Simulation summary

compound & case & method & remark & result \\
\hline
OH-terminated α-cristobalite SiO$_{2}$(101) with 4.9 single Si-OH groups per nm² & band of the wag of OH2 bonded to Mg (mixed with the rock of OH2 bonded to Mg; skeletal bend at Si bonded to four O; one mode per cell) at the reacting site before the step Mg-O-H* + Hf(NMe2)4 → Mg-O-Hf(NMe2)3* + HNMe2 (earlier: MgCp2 binds at O-H and loses Cp as CpH, then H2O replaces the grafted group's Cp with OH, releasing CpH), 1.6 nm² cell & PBEsol & not checked against measurements; other bonds also changed, which the equation doesn't show & infrared intensity I$_{⊥}$ (per cell, field perpendicular to the surface plane) 45 km/mol \\
uncovered (111) face of rhodium & band of the C-C stretch of CH bonded to two C and Ru (the higher in wavenumber of 2 such; 2 modes per cell) at the reacting site after the step RuCp2 → Ru(C5H5)* + C5H5*, 1.0 nm² cell & r²SCAN+rVV10 & not checked against measurements; the product may have lower forms & infrared intensity I$_{⊥}$ (per cell, field perpendicular to the surface plane) 0.2 km/mol \\
Ru(0001), with a quarter layer of O in hcp hollows (2×2) & band of the antisymmetric deformation of CH3 bonded to C (mixed with the umbrella of CH3 bonded to C; the lower in wavenumber of 2 such; one mode per cell) at the reacting site after the step ZnEt2 → ZnEt* + Et*, 1.0 nm² cell & PBEsol & not checked against measurements; the product may have lower forms & infrared intensity I$_{⊥}$ (per cell, field perpendicular to the surface plane) 0.1 km/mol \\
bare Ir(111) & band of the skeletal bend at CH bonded to two C, Ir and Pt (the higher in wavenumber of 2 such; one mode per cell) at the reacting site after the step Pt(MeCp)Me3 → C9H15Pt* + H* (Pt(MeCp)Me3 dissociates at a C-H bond of the ring's methyl), 1.0 nm² cell & rev-vdW-DF2 & not checked against measurements; the product may have lower forms & infrared intensity I$_{⊥}$ (per cell, field perpendicular to the surface plane) 1.3 km/mol \\
uncovered (110) face of molybdenum & band of the rock of CH3 bonded to C (mixed with the twist of CH2 bonded to C and S; the higher in wavenumber of 2 such; one mode per cell) at the reacting site after the step EtSH → SEt* + H* (EtSH dissociates at a bond to H), 1.1 nm² cell & PBEsol & not checked against measurements; the product may have lower forms & infrared intensity I$_{⊥}$ (per cell, field perpendicular to the surface plane) 0.1 km/mol \\
β-Si$_{3}$N$_{4}$(0001) with surface densities of 6.0 nm⁻² for NH$_{2}$ and 6.0 nm⁻² for NH & band of the C-H stretch of CH2 bonded to C and N (mixed with the symmetric C-H stretch of CH3 bonded to N; the lower in wavenumber of 2 such; 2 modes per cell) at the reacting site before the step N-Hf(NH2)(NEtMe)2* + NH3 → N-Hf(NH2)2(NEtMe)* + HNEtMe (earlier: Hf(NEtMe)4 binds at N-H and loses NEtMe as HNEtMe, then NH3 replaces the grafted group's NEtMe with NH2, releasing HNEtMe), 1.5 nm² cell & r²SCAN+rVV10 & not checked against measurements & infrared intensity I$_{⊥}$ (per cell, field perpendicular to the surface plane) 43 km/mol \\
hydroxylated wurtzite ZnO(0001), with 5.6 bridging OH per nm² & band of the Hf-Cl stretch of Cl bonded to Hf (one mode per cell) at the reacting site after the step O-H* + HfCl4 → O-HfCl3* + HCl, 1.1 nm² cell & r²SCAN+rVV10 & not checked against measurements; the slab has an unscreened polarization field; the product may have lower forms & infrared intensity I$_{⊥}$ (per cell, field perpendicular to the surface plane) 42 km/mol \\
clean ($\bar{1}$11) surface of HfO$_{2}$ in the monoclinic phase & band of the rock of CH3 bonded to N (the highest in wavenumber of 3 such; 2 modes per cell) at the reacting site after the step SiMe2(NMe2)2 → SiMe2(NMe2)* + NMe2*, 1.3 nm² cell & rev-vdW-DF2 & not checked against measurements; the product may have lower forms & infrared intensity I$_{⊥}$ (per cell, field perpendicular to the surface plane) 21 km/mol \\
(2×1) Si(001) with H termination everywhere else & band of the umbrella of CH3 bonded to Si (one mode per cell) at the reacting site after the step SiH3CH3(g) → SiH3* + CH3* (at the two atoms of one dimer (bare Si and bare Si)), 2.4 nm² cell & PBEsol & not checked against measurements; the product may have lower forms & infrared intensity I$_{⊥}$ (per cell, field perpendicular to the surface plane) 6.6 km/mol \\
bare a-InGaZnO$_{4}$ (amorphous InGaZnO$_{4}$) surface & band of the antisymmetric Zn-O stretch of O bonded to Al and two Zn (one mode per cell) at the reacting site after the step AlMe2* → AlMe* + Me* (earlier: AlMe3 monomer dissociates at its bond to Me), 1.2 nm² cell & PBEsol & not checked against measurements; one small patch, and a learned potential made the glass; the product may have lower forms; rough, from few k-points & infrared intensity per cell, sum of the two in-plane polarizations 190 km/mol \\
(10$\bar{1}$0) face of GaN whose topmost Ga atoms each carry one NH$_{2}$ and whose topmost N atoms each carry one H & band of the bend of NH bonded to Ga and Hf (one mode per cell) at the reacting site after the step N-H* + HfCl4 → N-HfCl3* + HCl, 1.0 nm² cell & PBEsol & not checked against measurements; the product may have lower forms & infrared intensity I$_{⊥}$ (per cell, field perpendicular to the surface plane) 27 km/mol \\
amorphous Al$_{2}$O$_{3}$ with 7.2 OH/nm² & band of the bend of OH bonded to Al (mixed with the Al-O stretch of OH bonded to Al; motion of the slab's own bonds; the higher in wavenumber of 2 such; one mode per cell) at the reacting site before the step O-H* + HfCl4 → O-HfCl3* + HCl, 1.1 nm² cell & PBEsol & not checked against measurements; one small patch, and a learned potential made the glass; other bonds also changed, which the equation doesn't show; rough, from few k-points & infrared intensity per cell, sum of the two in-plane polarizations 290 km/mol \\